InGaZnO4 with an amorphous structure, Ga atom (neighbours O at 1.83, 1.85, 1.85 and 1.94 Å; nearest metal Zn at 2.86 Å; 4.21 Å from the defect) at an O vacancy holding two H (charge +1; as H2; the missing O was bonded to 2 In and 1 Ga; nearest metals In at 2.1 Å, Ga at 2.3 Å, In at 3.0 Å, Ga at 3.7 Å and Ga at 3.8 Å) / HSE06 on r²SCAN geometries (remark: not checked against measurements; a learned potential made the glass; it may ionize in a larger cell; this method's Ga and In couplings were 30 to 70% too small in two measured radicals; the isotropic part lacks core polarization; this form is never the stable one in HSE06) / ⁶⁹Ga isotropic HFC constant: 122 MHz / smallest-magnitude principal value of the ⁶⁹Ga hyperfine tensor: 120 MHz / gallium-69 principal hyperfine parameter A of intermediate magnitude: 120 MHz / principal ⁶⁹Ga HFCC (largest in magnitude): 127 MHz
amorphous Ga2O3, Ga atom (neighbours O at 1.80, 1.83, 1.85 and 1.86 Å; nearest metal Ga at 2.99 Å; 3.25 Å from the defect) at an O vacancy (charge +1; the missing O was bonded to 3 Ga; nearest metals Ga at 1.9 Å, Ga at 2.2 Å, Ga at 2.3 Å, Ga at 3.3 Å and Ga at 3.4 Å) / LAK on r²SCAN geometries (remark: not checked against measurements; a learned potential made the glass; the isotropic part lacks core polarization; this form is never the stable one in HSE06) / ⁶⁹Ga isotropic HFC constant: -21.9 MHz / smallest-magnitude principal value of the ⁶⁹Ga hyperfine tensor: -20.4 MHz / gallium-69 principal hyperfine parameter A of intermediate magnitude: -22.2 MHz / principal ⁶⁹Ga HFCC (largest in magnitude): -23.0 MHz
amorphous In-Ga-O with In:Ga = 1:1, Ga atom (neighbours O at 1.81, 1.83 and 1.83 Å; nearest metal Ga at 2.73 Å; 1.77 Å from the defect) at an O vacancy (charge +1; the missing O was bonded to 1 In and 2 Ga; nearest metals Ga at 1.7 Å, Ga at 1.8 Å, In at 2.5 Å, In at 3.5 Å and In at 3.8 Å) / HSE06 on r²SCAN geometries (remark: not checked against measurements; a learned potential made the glass; this method's Ga and In couplings were 30 to 70% too small in two measured radicals; the isotropic part lacks core polarization; this form is never the stable one in HSE06) / ⁶⁹Ga isotropic HFC constant: 535 MHz / smallest-magnitude principal value of the ⁶⁹Ga hyperfine tensor: 482 MHz / gallium-69 principal hyperfine parameter A of intermediate magnitude: 485 MHz / principal ⁶⁹Ga HFCC (largest in magnitude): 638 MHz
amorphous Ga-Zn oxide (Ga:Zn = 5:1), Ga atom (neighbours O at 1.83, 1.84 and 1.85 Å; H at 1.86 Å; nearest metal Ga at 2.92 Å; 1.81 Å from the defect) at an O vacancy holding one H (charge 0; as H on metal; the missing O was bonded to 3 Ga; nearest metals Ga at 1.8 Å, Ga at 1.9 Å, Ga at 2.3 Å, Ga at 2.9 Å and Ga at 3.3 Å) / HSE06 on r²SCAN geometries (remark: not checked against measurements; a learned potential made the glass; this method's Ga and In couplings were 30 to 70% too small in two measured radicals; the isotropic part lacks core polarization; this form is never the stable one in HSE06) / ⁶⁹Ga isotropic HFC constant: 604 MHz / smallest-magnitude principal value of the ⁶⁹Ga hyperfine tensor: 561 MHz / gallium-69 principal hyperfine parameter A of intermediate magnitude: 564 MHz / principal ⁶⁹Ga HFCC (largest in magnitude): 687 MHz
amorphous Ga-Zn-O with Ga:Zn = 1:1, Ga atom (neighbours O at 1.83, 1.84, 1.86 and 1.91 Å; nearest metal Zn at 3.05 Å; 2.6 Å from the defect) at interstitial H (charge 0; as H on metal; nearest metals Zn at 1.8 Å, Ga at 2.6 Å, Ga at 2.7 Å, Ga at 2.8 Å and Ga at 2.9 Å) / HSE06 on r²SCAN geometries (remark: a learned potential made the glass; this method's Ga and In couplings were 30 to 70% too small in two measured radicals; the isotropic part lacks core polarization; this form is never the stable one in HSE06) / ⁶⁹Ga isotropic HFC constant: -31.5 MHz / smallest-magnitude principal value of the ⁶⁹Ga hyperfine tensor: -30.6 MHz / gallium-69 principal hyperfine parameter A of intermediate magnitude: -31.5 MHz / principal ⁶⁹Ga HFCC (largest in magnitude): -32.4 MHz
amorphous In-Ga-Zn oxide (In:Ga:Zn = 4:1:1), Ga atom (neighbours O at 1.83, 1.84, 1.84 and 1.89 Å; nearest metal Zn at 2.98 Å; 2.34 Å from the defect) at interstitial H (charge 0; as H on metal; nearest metals Zn at 1.8 Å, Zn at 2.3 Å, Zn at 2.3 Å, Ga at 2.3 Å and Ga at 2.5 Å) / HSE06 on r²SCAN geometries (remark: a learned potential made the glass; the structure isn't a minimum in HSE06; this method's Ga and In couplings were 30 to 70% too small in two measured radicals; the isotropic part lacks core polarization; this form is never the stable one in HSE06) / ⁶⁹Ga isotropic HFC constant: -50.5 MHz / smallest-magnitude principal value of the ⁶⁹Ga hyperfine tensor: -48.3 MHz / gallium-69 principal hyperfine parameter A of intermediate magnitude: -51.0 MHz / principal ⁶⁹Ga HFCC (largest in magnitude): -52.2 MHz
amorphous In-Ga oxide (In:Ga = 1:5), Ga atom (neighbours O at 1.82, 1.84 and 1.86 Å; nearest metal Ga at 3.00 Å; 1.66 Å from the defect) with the most spin in its sphere at an O vacancy (charge +1; the missing O was bonded to 1 In and 2 Ga; nearest metals Ga at 1.7 Å, In at 1.9 Å, Ga at 2.3 Å, Ga at 3.2 Å and Ga at 3.4 Å) / HSE06 on r²SCAN geometries (remark: not checked against measurements; a learned potential made the glass; this method's Ga and In couplings were 30 to 70% too small in two measured radicals; the isotropic part lacks core polarization; this form is never the stable one in HSE06) / ⁶⁹Ga isotropic HFC constant: 1438 MHz / smallest-magnitude principal value of the ⁶⁹Ga hyperfine tensor: 1371 MHz / gallium-69 principal hyperfine parameter A of intermediate magnitude: 1376 MHz / principal ⁶⁹Ga HFCC (largest in magnitude): 1567 MHz
amorphous multicomponent oxide with In, Ga and Zn cations in a mole ratio of 1:3:6, Ga atom (neighbours O at 1.83, 1.84 and 1.88 Å; nearest metal Zn at 2.92 Å; 1.84 Å from the defect) with the most spin in its sphere at an O vacancy (charge +1; the missing O was bonded to 1 In, 1 Ga and 2 Zn; nearest metals Ga at 1.8 Å, In at 2.0 Å, Zn at 2.1 Å, Zn at 2.1 Å and Zn at 3.5 Å) / DFT (r2SCAN) (remark: not checked against measurements; a learned potential made the glass; this method's Ga and In couplings were 30 to 70% too small in two measured radicals; the isotropic part lacks core polarization; this form is never the stable one in HSE06) / ⁶⁹Ga isotropic HFC constant: 1827 MHz / smallest-magnitude principal value of the ⁶⁹Ga hyperfine tensor: 1763 MHz / gallium-69 principal hyperfine parameter A of intermediate magnitude: 1765 MHz / principal ⁶⁹Ga HFCC (largest in magnitude): 1954 MHz
amorphous multicomponent oxide with In, Ga and Zn cations in a mole ratio of 1:3:2, Ga atom (neighbours O at 1.83, 1.86, 1.88 and 1.93 Å; nearest metal Zn at 2.79 Å; 3.61 Å from the defect) at interstitial H (charge 0; as H on metal; nearest metals Zn at 1.7 Å, Ga at 2.8 Å, Ga at 2.8 Å, Zn at 3.0 Å and Zn at 3.1 Å) / HSE06 on r²SCAN geometries (remark: a learned potential made the glass; the structure isn't a minimum in HSE06; this method's Ga and In couplings were 30 to 70% too small in two measured radicals; the isotropic part lacks core polarization; this form is never the stable one in HSE06) / ⁶⁹Ga isotropic HFC constant: -26.6 MHz / smallest-magnitude principal value of the ⁶⁹Ga hyperfine tensor: -24.9 MHz / gallium-69 principal hyperfine parameter A of intermediate magnitude: -27.0 MHz / principal ⁶⁹Ga HFCC (largest in magnitude): -28.0 MHz
amorphous Ga-Zn oxide (Ga:Zn = 2:1), Ga atom (neighbours O at 1.83, 1.85, 1.87 and 1.88 Å; nearest metal Ga at 3.03 Å; 4.53 Å from the defect) at an O vacancy (charge +1; the missing O was bonded to 2 Ga and 1 Zn; nearest metals Ga at 1.7 Å, Ga at 1.8 Å, Zn at 2.2 Å, Zn at 3.0 Å and Ga at 3.0 Å) / HSE06 on r²SCAN geometries (remark: not checked against measurements; a learned potential made the glass; this method's Ga and In couplings were 30 to 70% too small in two measured radicals; the isotropic part lacks core polarization; this form is never the stable one in HSE06) / ⁶⁹Ga isotropic HFC constant: 52.2 MHz / smallest-magnitude principal value of the ⁶⁹Ga hyperfine tensor: 49.6 MHz / gallium-69 principal hyperfine parameter A of intermediate magnitude: 49.9 MHz / principal ⁶⁹Ga HFCC (largest in magnitude): 57.3 MHz
amorphous In-Ga-O with In:Ga = 1:2, Ga atom (neighbours O at 1.81, 1.84, 1.88 and 1.89 Å; nearest metal In at 3.01 Å; 1.97 Å from the defect) at an O vacancy (charge +1; the missing O was bonded to 3 Ga; nearest metals Ga at 1.9 Å, Ga at 2.0 Å, Ga at 2.5 Å, In at 3.2 Å and Ga at 3.3 Å) / LAK on r²SCAN geometries (remark: not checked against measurements; a learned potential made the glass; it may ionize in a larger cell; the isotropic part lacks core polarization; this form is never the stable one in HSE06) / ⁶⁹Ga isotropic HFC constant: 102 MHz / smallest-magnitude principal value of the ⁶⁹Ga hyperfine tensor: 96.0 MHz / gallium-69 principal hyperfine parameter A of intermediate magnitude: 97.0 MHz / principal ⁶⁹Ga HFCC (largest in magnitude): 114 MHz